Compound  Case  Theory  Remark  Result
amorphous SiO2 with 4.1 OH/nm²  reaction O-H* + HfCp(NMe2)3 → O-Hf(C5H5)(NMe2)2* + HNMe2 (HfCp(NMe2)3 = (cyclopentadienyl)tris(dimethylamido)hafnium) at a full inhibitor layer of acetic acid (bound by AcOH + OH* → C2H3O2* + H2O; 3.4 per nm²), less one molecule per cell,, A = 1.45 nm², P = 10 Pa  transition-state theory on ωB97M-V//r2SCAN+rVV10  not checked against measurements; from a constrained structure, not a true saddle; one patch of a glass that a learned potential made; the slab has a lower form; with estimated vibrations  Arrhenius activation energy of the reaction from the adsorbed state at 250 °C 0.64 eV; log10 of the forward rate constant from the adsorbed state (s⁻¹) at 250 °C 4.0; log10 of the reverse rate constant in s⁻¹ at 250 °C -0.7; decadic logarithm of the reaction probability per incident molecule at 250 °C -6.3
β-Si3N4(0001) with 6.0 OH/nm² and 6.0 NH/nm²  reaction Ru(chd)(CO)3 → Ru(chd)(CO)2* + CO (Ru(chd)(CO)3 = tricarbonyl(1,3-cyclohexadiene)ruthenium), A = 1.50 nm², P = 10 Pa  transition-state theory on r2SCAN+rVV10  this method missed its lab check on sticking probabilities; the slab has a lower form  Arrhenius activation energy of the reaction from the adsorbed state at 250 °C 1.52 eV; log10 of the first-order pre-exponential factor for reaction of the adsorbed species in s⁻¹ at 250 °C 13.2; log10 of the forward rate constant from the adsorbed state (s⁻¹) at 250 °C -1.4; log10 of the reverse rate constant in s⁻¹ at 250 °C 10.6; decadic logarithm of the reaction probability per incident molecule at 250 °C -13.9